First-principles data

CoNiGeSi (P21), (100) surface, 13.7 Å film; LDA; work function Φ: 4.71 eV
AlFeO₂Cl₂ (Pmm2, #25), 2D sheet, number of layers: 2; rev-vdW-DF2 (remark: not the ground state; doubtful); work function Φ: 6.56 eV